Simulation summary

Ag$_{\mathrm{Ga}}$ in monoclinic InGaZnO$_4$ (P2/m, monoclinic) (cation-ordered cell, M = 0 μB at charge 0, M = 1 μB at charge -1) was studied in HISS (remark: this method missed its lab check), where its acceptor ionization energy (0/-1) equals 1.79 eV and its (0/-1) charge transition level below the CBM equals 2.26 eV. the reaction B2* → 2 B* on Co/Si-terminated CoSi(100) was studied in harmonic transition-state theory on optB88-vdW//rev-vdW-DF2 (remark: the same calculation in rev-vdW-DF2 missed its lab check on barriers; the surface itself rearranges; the saddle has no imaginary mode on a rigid slab; a lower path, on which other bonds change too, may exist; the barrier may be far too high, as the path may not begin at the reactant's lowest pose), where its base-10 logarithm of the forward reaction rate constant in s⁻¹ at 200 °C equals -9.1, its base-10 logarithm of the forward reaction rate constant in s⁻¹ at 300 °C equals -5.2 and its base-10 logarithm of the forward reaction rate constant in s⁻¹ at 400 °C equals -2.5. Within binary-encounter-Bethe (BEB) theory on Hartree-Fock orbitals with an ωB97M-V threshold, gaseous MnBr(CO)4 (name: bromotetracarbonylmanganese) (remark: not checked against measurements; its ionization threshold is unsure; Hartree-Fock's electronic state may differ from DFT's) is found to have a total electron-impact ionization cross section at 70 eV of 16.0 Å², a total electron-impact ionization cross section at 100 eV of 16.4 Å², a total electron-impact ionization cross section at 200 eV of 14.1 Å², a total electron-impact ionization cross section at 500 eV of 8.86 Å² and a total electron-impact ionization cross section at 1000 eV of 5.54 Å². [AlMe2Cl]2 adsorbed on hydroxylated α-Al2O3(0001), with 15.3 bridging OH per nm² (molecularly adsorbed at 0.73 per nm²) was studied in r²SCAN+rVV10 (remark: partly dissociated, with a bond stretched by over 18%), where its slab deformation energy equals 1.14 eV, its molecular deformation energy on adsorption equals 3.66 eV, its interaction energy of the deformed adsorbate and surface equals -6.38 eV and its adsorption energy contribution from nonlocal vdW correlation equals -0.62 eV. gaseous SnMeBr (name: bromo(methyl)tin) was studied in ωB97M-V//ωB97X-D3(BJ), where its Sn 5p component of the MO emptied upon vertical ionization equals 30 %, its C 2p component of the MO emptied upon vertical ionization equals 24 %, its Sn 5s component of the MO emptied upon vertical ionization equals 20 %, its Br 4p component of the MO emptied upon vertical ionization equals 18 % and its √⟨r²⟩ of the orbital emptied upon vertical ionization equals 2.1 angstrom. Within LDA, wurtzite-structure Al$_{0.75}$Sc$_{0.25}$N with 8.33% of its cation sites occupied by B ((0001) layer biaxially strained by +1%, one Al$_{32}$Sc$_{12}$B$_4$N$_{48}$ quasirandom cell, no configurational averaging) (remark: not checked against measurements) is found to have a longitudinal sound velocity v$_{33}$^D of 8.90 km s⁻¹. Within r2SCAN, amorphous In-Si-Zn oxide (In:Si:Zn = 3:1:2) (remark: a learned potential made the glass; not checked against measurements; sensitive to soft modes) is found to have an ionic part of the static dielectric constant of 9.7. The reaction O(surface) + 2 HCl(g) → 2 Cl(surface) + H2O(g) on initially bare α-quartz SiO2(0001), closed by siloxane bridges, after replacing 3.5 O per nm² by 2 Cl each (1.44 nm² cell) was studied in rev-vdW-DF2//r²SCAN+rVV10 (remark: not checked against measurements; a rebuilt layer, which a real surface needn't reach), where its mean reaction energy between zero coverage and this coverage equals 0.00 eV and its average reaction energy from 2.8 per nm² to this coverage equals -0.55 eV. Within LAK, hexagonal Pd$_2$As (P-62m, hexagonal) (relaxed using the r2SCAN functional) is found to have a ρλ along the a axis at constant λ of 14.0 ×10⁻¹⁶ Ω m², a ρ₀λ product along c (constant mean free path approximation) of 15.9 ×10⁻¹⁶ Ω m² and a ρλ product (constant mean free path, from the direction-averaged conductivity) of 14.6 ×10⁻¹⁶ Ω m². Within DD-r²SCAN, Y$_{\mathrm{Si}}$ in zinc blende SiGe (ordered alloy, total magnetic moment 1 μB for q = 0 and 0 μB for q = -1) is found to have a mass-weighted lattice relaxation ΔQ between the 0 and -1 charge states of 4.66 amu^½ Å and a maximum ionic displacement between the 0 and -1 charge states of 0.39 angstrom. NH$_3$-mediated Ga–As bond hydrolysis in Ga(OH)$_2$(H$_2$O)–AsH$_2$ (GaAs cluster model) in water (hydrolysis reaction, 3 additional explicit waters, etchant concentration 1 mol/L) was studied in LC-ωPBE-D3(BJ)/SMD//B3LYP-D4 (remark: this method missed its lab check; the metal has fewer neighbors than in many solids, so may react far more easily than its film; the metal may hold too few waters; ωB97M-V's barriers on metals are below measured ones), where its ΔG‡ at 25 °C (maximum rise in G from the reactants or any prior on- or off-path minimum) equals 77.0 kJ/mol and its base-10 logarithm of the per-bond Eyring rate in s⁻¹ at 25 °C and an etchant concentration of 1 mol L⁻¹ equals -0.7. Within PBEsol, the IrAl(110) (CsCl-type) / TaN(111) (rock-salt, 7 atomic layers, Ta-terminated) / IrAl(110) (CsCl-type) stack (written from the bottom layer up, lattice-matched with 8:12:8 surface cells, strains up to 3.2%, close-packed rows misoriented by 7° at the lower interface and 7° at the upper) (remark: the same calculation in r2SCAN missed its lab check; an idealized interface; a layer is distorted or partly rebuilt) is found to have a work of adhesion between the TaN and the upper IrAl of 4.65 J m-2.